First-principles data

formula  system  theory  remark  transition level below conduction band (+1/-1) [eV]
one F atom replacing one O atom in a-InGaZnO₄  first coordination shell of the O site before defect formation: Ga 1.86 Å, In 2.17 Å, Zn 2.18 Å, Zn 2.19 Å  HSE06  a learned potential made the glass; not checked against measurements; one site in one model  -0.58